Calculations on the asymmetric 44.4° grain boundary (1 -11 5)/(-1 -1 1) (Σ21) in CsCl-type NiAl with PBEsol + Landauer transport (remark: the same calculation in r2SCAN missed its lab check on pure metals' clean boundaries) yield an AR of 0.713 fΩ m², a 1 − T̄ for electrons incident from the (1 -11 5) grain (T̄ = mean transmission probability) of 41.1 %, a 1 − T̄ for electrons incident from the (-1 -1 1) grain (T̄ = mean transmission probability) of 44.6 % and a Landauer conductance divided by cross-sectional area of 0.6010 ×10¹⁵ S/m². With LDA + Landauer transport, we obtain for the MoSi2–O–MoSi2 sandwich with C11b-structure (110) leads and 15.5 interlayer atoms per nm² (written bottom/top, parallel close-packed rows) (remark: the same calculation in r2SCAN missed its lab check on sharp joins of pure metals; an idealized interface; sensitive to the cell, as the crystal has few channels; its magnetic state is unsure; a lower structure may exist) an AR of 40.5 fΩ m², an average electron reflection coefficient of 83.1 % and a Landauer conductance divided by cross-sectional area of 0.02052 ×10¹⁵ S/m². With LAK + Landauer transport, we obtain for the (30-32)[1-210] symmetric tilt grain boundary in AlB2-type TiB2 (remark: the same calculation in r2SCAN missed its lab check on pure metals' clean boundaries) an AR of 2.76 fΩ m², an average electron reflection coefficient of 49.2 % and a Landauer conductance divided by cross-sectional area of 0.1781 ×10¹⁵ S/m². With r2SCAN + Landauer transport, we obtain for the Σ15 (5-12)[11-2] symmetric tilt grain boundary in fcc Ir (remark: this method missed its lab check) an AR of 0.505 fΩ m², an average electron reflection coefficient of 50.7 % and a Landauer conductance divided by cross-sectional area of 1.005 ×10¹⁵ S/m². Calculations on the Σ37 (610)[001] symmetric tilt grain boundary in bcc Mo with PBEsol + Landauer transport (remark: the same calculation in r2SCAN missed its lab check) yield an AR of 0.488 fΩ m², an average electron reflection coefficient of 38.3 % and a Landauer conductance divided by cross-sectional area of 0.7855 ×10¹⁵ S/m². With PBEsol + Landauer transport, we obtain for the asymmetric 76° grain boundary (-1 -5 2)/(-1 1 0) in C49 ZrSi2 (remark: the same calculation in r2SCAN missed its lab check on pure metals' clean boundaries) an AR of 4.54 fΩ m², a 1 − T̄ for electrons incident from the (-1 -5 2) grain (T̄ = mean transmission probability) of 61.4 %, a 1 − T̄ for electrons incident from the (-1 1 0) grain (T̄ = mean transmission probability) of 59.2 % and a Landauer conductance divided by cross-sectional area of 0.1328 ×10¹⁵ S/m². With r2SCAN + Landauer transport, we obtain for the Σ5 (310)[001] symmetric tilt grain boundary in rock-salt HfN (remark: this method missed its lab check on pure metals' clean boundaries; a lower structure may exist; may not be converged) an AR of 1.92 fΩ m², an average electron reflection coefficient of 68.0 % and a Landauer conductance divided by cross-sectional area of 0.3536 ×10¹⁵ S/m². With PBEsol + SOC + Landauer transport, we obtain for the Σ9 (114)[1-10] symmetric tilt grain boundary in rock-salt TaC (remark: the same calculation in r2SCAN missed its lab check on pure metals' clean boundaries) an AR of 1.74 fΩ m², an average electron reflection coefficient of 64.2 % and a Landauer conductance divided by cross-sectional area of 0.3683 ×10¹⁵ S/m². Calculations on the asymmetric 35.4° grain boundary (1 -4 1)/(-11 -4 5) (Σ27) in bcc W with r2SCAN + Landauer transport (remark: this method missed its lab check; a form of nearly equal energy has another resistance) yield an AR of 1.45 fΩ m², a 1 − T̄ for electrons incident from the (1 -4 1) grain (T̄ = mean transmission probability) of 56.0 %, a 1 − T̄ for electrons incident from the (-11 -4 5) grain (T̄ = mean transmission probability) of 54.9 % and a Landauer conductance divided by cross-sectional area of 0.3816 ×10¹⁵ S/m². Calculations on the Σ9 (5 5 11)/(1 1 13)[1-10] asymmetric tilt grain boundary in fcc Rh with r2SCAN + Landauer transport (remark: this method missed its lab check; may depend on the cell's size; the boundary changed form in its last relaxation) yield an AR of 0.398 fΩ m², a 1 − T̄ for electrons incident from the (5 5 11) grain (T̄ = mean transmission probability) of 47.8 %, a 1 − T̄ for electrons incident from the (1 1 13) grain (T̄ = mean transmission probability) of 48.8 % and a Landauer conductance divided by cross-sectional area of 1.214 ×10¹⁵ S/m². Calculations on the Σ13 (320) twin boundary in B20 CoSi with r2SCAN + Landauer transport (remark: this method missed its lab check on pure metals' clean boundaries; sensitive to the cell, as the crystal has few channels; may not be converged) yield an AR of 67.6 fΩ m², an average electron reflection coefficient of 81.7 % and a Landauer conductance divided by cross-sectional area of 0.01209 ×10¹⁵ S/m². With r2SCAN + Landauer transport, we obtain for the Σ57 (871)[-111] symmetric tilt grain boundary in fcc Cu (remark: this method missed its lab check; a lower structure may exist; may depend on the cell's size) an AR of 0.0641 fΩ m², an average electron reflection coefficient of 6.97 % and a Landauer conductance divided by cross-sectional area of 1.088 ×10¹⁵ S/m². Calculations on the Σ3 (22-1)/(001)[1-10] asymmetric tilt grain boundary in fcc Ag with LAK + Landauer transport (remark: the same calculation in r2SCAN missed its lab check) yield an AR of 0.118 fΩ m², a 1 − T̄ for electrons incident from the (22-1) grain (T̄ = mean transmission probability) of 10.7 %, a 1 − T̄ for electrons incident from the (001) grain (T̄ = mean transmission probability) of 7.92 % and a Landauer conductance divided by cross-sectional area of 0.7885 ×10¹⁵ S/m². With r2SCAN + Landauer transport, we obtain for the Σ41 (443)[1-10] symmetric tilt grain boundary in CsCl-type IrAl (remark: this method missed its lab check on pure metals' clean boundaries; may depend on the cell's size; may not be converged) an AR of 8.42 fΩ m², an average electron reflection coefficient of 72.3 % and a Landauer conductance divided by cross-sectional area of 0.08587 ×10¹⁵ S/m². With r2SCAN + Landauer transport, we obtain for the Σ5 (310)[001] symmetric tilt grain boundary in CsCl-type RhAl (remark: this method missed its lab check on pure metals' clean boundaries) an AR of 2.05 fΩ m², an average electron reflection coefficient of 48.1 % and a Landauer conductance divided by cross-sectional area of 0.2349 ×10¹⁵ S/m². Calculations on the bcc W(110) / 7 O atoms per nm² / fcc Cu(111) junction (listed from the bottom up, matched at 14:18 surface cells, strained by up to 1.3%, each crystal's close-packed rows turned from the last one's by 6°) with PBEsol + Landauer transport (remark: the same calculation in r2SCAN missed its lab check on sharp joins of pure metals; an idealized interface) yield an AR of 1.67 fΩ m², an average reflection probability R for electrons incident from the lower W side of 57.8 %, an average probability that an electron coming from the upper Cu is reflected of 66.6 % and a Landauer conductance divided by cross-sectional area of 0.3729 ×10¹⁵ S/m². Calculations on the FCC Cu (111)/BCC Ta (110) (7 atomic layers)/FCC Cu (111) stack (layers given from bottom to top, coincidence supercell of 14:10:14 surface cells, strain ≤ 2.1%, close-packed directions rotated by 9° then 9° from one crystal to the next, both leads in the same orientation) with PBEsol + Landauer transport (remark: the same calculation in r2SCAN missed its lab check on sharp joins of pure metals; an idealized interface) yield an AR of 1.27 fΩ m², an average electron reflection coefficient of 58.5 % and a Landauer conductance divided by cross-sectional area of 0.4626 ×10¹⁵ S/m². With LAK + Landauer transport, we obtain for the C49 ZrSi2(001) / 7 atomic planes of N-terminated rock-salt TiN(111) / C49 ZrSi2(001) junction (bottom/middle/top, surface cell ratio 4:15:4, ε_max = 3.8%, in-plane rotation of close-packed rows between adjacent crystals 5° (lower interface), 5° (upper interface)) (remark: the same calculation in r2SCAN missed its lab check on sharp joins of pure metals; an idealized interface; may not be converged; a lower structure may exist) an AR of 8.52 fΩ m², an average electron reflection coefficient of 76.4 % and a Landauer conductance divided by cross-sectional area of 0.08962 ×10¹⁵ S/m². Calculations on the Σ29 (423)[11-2] symmetric tilt grain boundary in fluorite CoSi2 with LAK + Landauer transport (remark: the same calculation in r2SCAN missed its lab check on pure metals' clean boundaries) yield an AR of 1.93 fΩ m², an average electron reflection coefficient of 61.0 % and a Landauer conductance divided by cross-sectional area of 0.3156 ×10¹⁵ S/m². With PBEsol + SOC + Landauer transport, we obtain for MnP-structured PtSi(010) on both sides of 7.5 O atoms per square nanometre (written bottom/top, parallel close-packed rows) (remark: the same calculation in r2SCAN missed its lab check on sharp joins of pure metals; an idealized interface; a lower structure may exist) an AR of 4.19 fΩ m², an average electron reflection coefficient of 62.8 % and a Landauer conductance divided by cross-sectional area of 0.1500 ×10¹⁵ S/m². With LAK + Landauer transport, we obtain for the (42-61) twinning boundary in the WC-type phase of MoP (remark: the same calculation in r2SCAN missed its lab check on pure metals' clean boundaries) an AR of 3.05 fΩ m², an average electron reflection coefficient of 64.3 % and a Landauer conductance divided by cross-sectional area of 0.2107 ×10¹⁵ S/m². With LAK + Landauer transport, we obtain for the fcc Ir(111) / CsCl-type RuSi(110) junction (listed from the bottom up, matched at 13:7 surface cells, strained by up to 1%, close-packed rows parallel) (remark: the same calculation in r2SCAN missed its lab check on sharp joins of pure metals; an idealized interface) an AR of 3.39 fΩ m², an average reflection probability R for electrons incident from the lower Ir side of 88.9 %, a ⟨R⟩ from the top RuSi side of 49.6 % and a Landauer conductance divided by cross-sectional area of 0.2045 ×10¹⁵ S/m². With LAK + Landauer transport, we obtain for the (431) twin boundary in θ-CuAl2 (remark: the same calculation in r2SCAN missed its lab check on pure metals' clean boundaries; may include another fault beside the boundary) an AR of 1.36 fΩ m², an average electron reflection coefficient of 55.2 % and a Landauer conductance divided by cross-sectional area of 0.4056 ×10¹⁵ S/m². With r2SCAN + Landauer transport, we obtain for the Σ3 (11-1)/(-1-15)[1-10] asymmetric tilt grain boundary in rock-salt TiN (remark: this method missed its lab check on pure metals' clean boundaries; a lower structure may exist; may not be converged) an AR of 1.83 fΩ m², a 1 − T̄ for electrons incident from the (11-1) grain (T̄ = mean transmission probability) of 71.3 %, a 1 − T̄ for electrons incident from the (-1-15) grain (T̄ = mean transmission probability) of 67.8 % and a Landauer conductance divided by cross-sectional area of 0.3798 ×10¹⁵ S/m². With LAK + Landauer transport, we obtain for the L12 Al3Sc(111) / 1 atomic plane of rock-salt TiN(001) / L12 Al3Sc(111) junction (listed from the bottom up, matched at 3:10:3 surface cells, strained by up to 2.3%, close-packed rows parallel, the two leads aligned) (remark: the same calculation in r2SCAN missed its lab check on sharp joins of pure metals; an idealized interface) an AR of 1.78 fΩ m², an average electron reflection coefficient of 49.0 % and a Landauer conductance divided by cross-sectional area of 0.2761 ×10¹⁵ S/m². With LAK + Landauer transport, we obtain for the Σ25 (430)[001] symmetric tilt grain boundary in fcc Au (remark: the same calculation in r2SCAN missed its lab check; may depend on the cell's size) an AR of 0.117 fΩ m², an average electron reflection coefficient of 9.50 % and a Landauer conductance divided by cross-sectional area of 0.8151 ×10¹⁵ S/m². Calculations on the Al-terminated θ-CuAl2(110) / 4 atomic planes of hcp Ti(0001) / Al-terminated θ-CuAl2(110) junction (listed from the bottom up, matched at 1:3:1 surface cells, strained by up to 3.7%, close-packed rows parallel) with r2SCAN + Landauer transport (remark: this method missed its lab check on sharp joins of pure metals; an idealized interface; may not be converged) yield an AR of 6.17 fΩ m², an average electron reflection coefficient of 84.7 % and a Landauer conductance divided by cross-sectional area of 0.1372 ×10¹⁵ S/m². With r2SCAN + Landauer transport, we obtain for the MnP-type NiSi 78° (5 1 3)/(-5 2 1) asymmetric GB (remark: this method missed its lab check on pure metals' clean boundaries) an AR of 1.58 fΩ m², a 1 − T̄ for electrons incident from the (5 1 3) grain (T̄ = mean transmission probability) of 49.8 %, a 1 − T̄ for electrons incident from the (-5 2 1) grain (T̄ = mean transmission probability) of 48.7 % and a Landauer conductance divided by cross-sectional area of 0.3117 ×10¹⁵ S/m². Calculations on an asymmetric 47° GB with boundary planes (-3 7 -6) and (-3 1 -6) in WSi2 with the C11b structure with LAK + Landauer transport (remark: the same calculation in r2SCAN missed its lab check on pure metals' clean boundaries; a lower structure may exist; sensitive to the cell, as the crystal has few channels) yield an AR of 26.5 fΩ m², a 1 − T̄ for electrons incident from the (-3 7 -6) grain (T̄ = mean transmission probability) of 78.3 %, a 1 − T̄ for electrons incident from the (-3 1 -6) grain (T̄ = mean transmission probability) of 79.7 % and a Landauer conductance divided by cross-sectional area of 0.02986 ×10¹⁵ S/m². With r2SCAN + Landauer transport, we obtain for the bcc Mo(110) / Al-terminated θ-CuAl2(110) junction (listed from the bottom up, matched at 15:5 surface cells, strained by up to 2.8%, each crystal's close-packed rows turned from the last one's by 2°) (remark: this method missed its lab check on sharp joins of pure metals; an idealized interface; may not be converged) an AR of 1.28 fΩ m², an average reflection probability R for electrons incident from the lower Mo side of 62.6 %, a ⟨R⟩ from the top CuAl2 side of 49.7 % and a Landauer conductance divided by cross-sectional area of 0.4380 ×10¹⁵ S/m². Calculations on the CsCl-type NiAl(110) / about 10 Å of melt-quenched Ta2N / CsCl-type NiAl(110) junction (lowest-energy structure of 3 small-cell samples, stack written from bottom to top, close-packed directions parallel) with PBEsol + Landauer transport (remark: the same calculation in r2SCAN missed its lab check on sharp joins of pure metals; a learned potential made the glass; the film is partly ordered) yield an AR of 3.21 fΩ m², an average electron reflection coefficient of 77.0 % and a Landauer conductance divided by cross-sectional area of 0.2402 ×10¹⁵ S/m². With LAK + Landauer transport, we obtain for the fcc Cu(111) / W-terminated W5Si3-type W5Si3(110) junction (ordered bottom → top, 12:2 lateral supercell, strained ≤1.8%, close-packed directions in parallel) (remark: the same calculation in r2SCAN missed its lab check on sharp joins of pure metals; an idealized interface; a lower structure may exist) an AR of 2.65 fΩ m², an average reflection probability R for electrons incident from the lower Cu side of 78.2 %, a ⟨R⟩ from the top W5Si3 side of 50.9 % and a Landauer conductance divided by cross-sectional area of 0.2433 ×10¹⁵ S/m².